GFN1-xTB (tight binding) gives ordered Si<sub>0.5</sub>Ge<sub>0.5</sub> (R-3m) a volume of 23 Å³ per atom.

LDA gives ordered Sn<sub>0.125</sub>Si<sub>0.875</sub> (R3) (remark: without LO-TO splitting) a highest zone-center phonon of 475 cm⁻¹.

revPBE gives tin (Sn) (Pmmn) (remark: doubtful: it includes the strain energy of another functional's geometry) an energy relative to the Pm-3m structure of -37.78 meV/atom.

PBEsol predicts that WSe3 (P4/ncc) (remark: without LO-TO splitting) has a highest zone-center phonon of 344 cm⁻¹.

MACE-MPA-0 (machine-learned potential) predicts that AlInO<sub>3</sub> (R3c) has a bulk modulus of 167 GPa.

PBE gives Zn<sub>5</sub>S<sub>2</sub>Se<sub>2</sub>Te (I-4m2) a computed band gap of 1.0 eV.

PW91 predicts that AuCuSnBi (P3m1) has a computed band gap of 0.0 eV.

PBEsol predicts that a free-standing 2D crystal of titanium tribromide (TiBr<sub>3</sub>) (-1.5% uniaxial strain along the shortest lattice vector) has a transverse strain in the plane of 0.356 %.

LDA predicts that In2YAlN4 (P1) (remark: doubtful) has a hole mass (harmonic mean over directions) of 1.592 m_e.

PET-OMAD-S (machine-learned potential) predicts that ordered In<sub>0.4</sub>Al<sub>0.6</sub>N (R-3m) (under biaxial strain of -1.2% in the (0001) plane) has a volume of 10 Å³ per atom.

PBE+D3 predicts that Li<sub>3</sub>Zn (Fm-3m) has a density of states within about 0.2 eV of the Fermi level of 0.435 states/eV per atom, a mean Fermi velocity of 7.720 10⁵ m/s, a shear modulus (Hill average) of 9.14 GPa, a Young's modulus (Hill average) of 24.08 GPa, an elastic constant C11 of 25.66 GPa and an elastic constant C12 of 20.25 GPa.

HSE06+D3(BJ) gives a free-standing 2D crystal of PbSnI<sub>6</sub> (ε<sub>biax</sub> = +1.2% in plane) an ionization energy of 6.8 eV.